{"formula": "wurtzite AlN", "sg": "P63mc", "case": "Ti on Al's site, charge -1, spin 1, about C3v symmetry, nucleus: Al with 4 N at 1.83 to 1.90 Å, 3.15 Å from the atom with the most spin, mean of 6 alike", "xc": "r2SCAN on HSE06 geometries", "quadrupole coupling eQVzz/h of ²⁷Al [MHz]": -4.08, "net spin on the atom (in its Voronoi cell) [electrons]": 0.010}
{"formula": "cubic La2O3", "case": "N(O)", "xc": "HSE", "remark": "not checked against measurements", "zero phonon line (electron capture at charge 0) [eV]": 2.74, "relaxation energy (electron capture at charge 0) [eV]": 0.96, "mean phonon energy (electron capture at charge 0) [meV]": 45, "lower bound on the Huang Rhys factor (electron capture at charge 0)": 21.5, "classical barrier to nonradiative capture (electron capture at charge 0) [eV]": 0.82, "emission peak if radiative (electron capture at charge 0) [eV]": 1.78}
{"formula": "reaction Ta((CH3)3CN)(N(CH3)2)2N* + H* → Ta((CH3)3CN)(N(CH3)2)N* + HN(CH3)2* on N-terminated ε-TaN(10-11)", "xc": "optB88-vdW//rev-vdW-DF2", "remark": "the same calculation in rev-vdW-DF2 missed its lab check", "activation barrier from the separately adsorbed reactants [eV]": 1.90}
{"formula": "Ag", "sg": "Fm-3m", "case": "Al on Ag's site at the coherent twin boundary on (111)", "xc": "r2SCAN (VASP)", "Bader charge of Al (on the site nearest the fault plane) [e]": 1.0, "shortest Al-Ag distance (on the site nearest the fault plane) [Å]": 2.873, "displacement of Al off its site (on the site nearest the fault plane) [Å]": 0.00, "Bader charge of Al (far from the fault) [e]": 1.0, "shortest Al-Ag distance (far from the fault) [Å]": 2.874, "displacement of Al off its site (far from the fault) [Å]": 0.00}
{"formula": "bilayer of GaSe-type GaInSe2 (Se-In-Ga-Se from the bottom) on SnSe2 in AbC BccB stacking", "case": "stacking listed bottom to top, anions in uppercase, layers strained to a common in-plane lattice constant", "xc": "optB86b-vdW", "remark": "not checked against measurements", "valence band maximum relative to the vacuum above [eV]": -5.787, "conduction band minimum relative to the vacuum above [eV]": -5.177}
{"formula": "the gas-phase ligand exchange TaHF4 + BH3 → TaH2F3 + BH2F", "xc": "PW6B95-D3(BJ)//ωB97X-D3(BJ)", "remark": "not checked against measurements", "reaction enthalpy at 298 K [kJ/mol]": 31.8}
{"formula": "Ru substituting for Cu at the coincidence interface of Al-terminated θ-CuAl2(001) with O-terminated α-quartz SiO2(0001)", "case": "one solute atom per 1.08 nm², matched at 3:5 surface cells, rotated by 15°, SiO2 strained by 3.5% and -0.4%", "xc": "r²SCAN", "remark": "not checked against measurements; an idealized interface, with no sites tried inside the SiO2; the partner has distorted", "segregation energy from a substitutional site in bulk CuAl2 (negative if bound) (most stable site) [eV]": -0.79}
{"formula": "polar Pca2₁ phase of Hf0.5Zr0.5O2 with 6.25 cat.% Ho and compensating vacancies on 1.56% of O sites", "case": "no applied stress, one quasirandom Hf15Zr15Ho2O63 supercell, single-domain homogeneous reversal by way of the T phase (P4_2/nmc)", "xc": "GGA-PBEsol", "remark": "the same calculation in r2SCAN+rVV10 missed its lab check; real films switch at far lower fields", "intrinsic coercive field from the path's steepest slope (forward) [MV/cm]": 10.3, "intrinsic coercive field from the path's steepest slope (backward) [MV/cm]": 8.2}